Q: What does rev-vdW-DF2 give for the vanadium tin iridium sulfide VSnIrS6 (space group Cm)?
A: The formation energy per atom is -0.67 eV per atom.

Task: estimate the DFT-PBEsol result for MoWP2As2 (space group Cm) (+2.25% biaxial strain in the (010) plane).
Answer: volume 16.0 Å³ per atom

Q: What does DFT-PBEsol give for 9R-RuBaO3?
A: The density of states within about 0.4 eV of the Fermi energy is 0.591 states/eV per atom.

Task: estimate the PET-MAD-S 1.6 (machine-learned potential) result for HfTiCu (space group P4/nmm) (+1.5% biaxial strain in the (110) plane, other dimensions held).
Answer: strain energy per atom 5.807 meV/atom and average in-plane normal stress (+ tensile, − compressive) 3.621 GPa